1. orthorhombic Sr₂LiSi [Amm2, orthorhombic]: rev-vdW-DF2 ΔEf -0.19 eV per atom